Y4PtAl3 (Pmm2), neutral Al vacancy (site 1 of 3), 32-atom cell | HSE | N(E) within ~0.4 eV of EF: 0.608 states/eV per atom
Ni3 Si2 Sr1 (P63/mmc), point defect V_Ni[0] (7-fold site), 36 atoms/cell | GGA-PBEsol | N(E) within ~0.4 eV of EF: 0.508 states/eV per atom
Ca5 Hg3 (Fmmm) | r²SCAN | N(E) within ~0.4 eV of EF: 0.809 states/eV per atom
Mo2 S8 W1 Zr1 (P3m1), point defect V_S[0] (site 4 of 8), 36 atoms/cell | HSE | N(E) within ~0.4 eV of EF: 0.130 states/eV per atom
Ni4ZnO8 (R-3m), neutral O vacancy (3-fold site), 26-atom cell | GGA-PBEsol (remark: not the ground state; doubtful: the cell isn't fully relaxed) | N(E) within ~0.4 eV of EF: 0.512 states/eV per atom | spin polarisation of the electronic states near the Fermi level: 31.08 % | net μ_spin per cell: 3.92 μB | highest spin moment of any atom: 1.368 μB
Sr2CaPt7Si2 (C2/m) | HSE | N(E) within ~0.4 eV of EF: 0.280 states/eV per atom
hexagonal palladium monotelluride, point defect I_Te, site fraction 1/16 | HSE | N(E) within ~0.4 eV of EF: 0.419 states/eV per atom
5H-CaAlSi (P-6m2), point defect Ti_Ca (site 3 of 3), site fraction 1/15 | r²SCAN | N(E) within ~0.4 eV of EF: 0.326 states/eV per atom
Co4 Pd1 Ti5 (P4/mmm), point defect V_Ti[0] (site 3 of 3), 40 atoms/cell | GGA-PBEsol | N(E) within ~0.4 eV of EF: 1.108 states/eV per atom | spin polarisation of the electronic states near the Fermi level: 11.40 % | highest spin moment of any atom: 0.719 μB
In3Al3P5Sb (P3m1) | GGA-PBEsol | N(E) within ~0.4 eV of EF: 0.096 states/eV per atom
Mo1 Rh7 (Fm-3m), point defect V_Rh[0] (next to 2 Mo and 10 Rh), 32 atoms/cell | BEEF-vdW | N(E) within ~0.4 eV of EF: 1.202 states/eV per atom
As6 Mn4 S3 (R3m), point defect Ge_As (site 2 of 4), site fraction 1/12 | rMS-RPBEl | N(E) within ~0.4 eV of EF: 0.426 states/eV per atom
Au2 Cu1 Ni3 Sn6 (P-3m1), point defect V_Au[0], 36 atoms/cell | r²SCAN | N(E) within ~0.4 eV of EF: 0.433 states/eV per atom
Ag2 Pt1 (P2/m) | r2SCAN+SOC | N(E) within ~0.4 eV of EF: 0.398 states/eV per atom
B3 Ta1 V1 (Cmcm), point defect B_V[0], 50 atoms/cell | r2SCAN+SOC | N(E) within ~0.4 eV of EF: 0.298 states/eV per atom
Nb4Al3 (Cmmm) | SCAN+rVV10 | N(E) within ~0.4 eV of EF: 0.760 states/eV per atom
Mg5 Sr1 (P6/mmm), point defect Pb_Mg (6-fold site), with 1.67% lead | GGA-PBEsol | N(E) within ~0.4 eV of EF: 0.575 states/eV per atom
Ca1 Pd5 Si2 Y1 (P4/mmm), point defect La_Y, site fraction 1/4 | GGA-PBEsol | N(E) within ~0.4 eV of EF: 0.479 states/eV per atom
Cu11 Li1 Pt4 (Amm2), short dopant–dopant distance | HISS | N(E) within ~0.4 eV of EF: 0.220 states/eV per atom
PtPd12In3 (P4/mmm) | r2SCAN+SOC | N(E) within ~0.4 eV of EF: 0.855 states/eV per atom
ordered SnSi0.5Ge0.5Te3 (P31m) | rev-vdW-DF2 | N(E) within ~0.4 eV of EF: 0.362 states/eV per atom | mixing enthalpy with respect to P-31m SnSiTe3 and P-31m SnGeTe3: 1.296 meV atom⁻¹
SrPdSn3 (I4mm), neutral Sn vacancy (9-fold site), 25-atom cell | r2SCAN+SOC | N(E) within ~0.4 eV of EF: 0.352 states/eV per atom
Co1 Pt1 Ti1 W1 (Pmmm) | optPBE-vdW | N(E) within ~0.4 eV of EF: 0.935 states/eV per atom
Mo1 Ta3 W2 (P3m1) | r²SCAN | N(E) within ~0.4 eV of EF: 0.718 states/eV per atom